Computed values

With r²SCAN, we obtain for ReCu3As2Se2 (space group Cmm2) a heat of formation of -0.13 eV atom⁻¹. With HSE, we obtain for LaInN2 (space group Pbca) a heat of formation of -0.53 eV atom⁻¹. Calculations on PbScTe2 (space group R-3m, rhombohedral) with r2SCAN+rVV10 yield a heat of formation of -0.84 eV atom⁻¹. With r2SCAN+rVV10, we obtain for Cu2Cd3Zn4GeS10 (space group Pmm2, orthorhombic) a heat of formation of -0.72 eV atom⁻¹.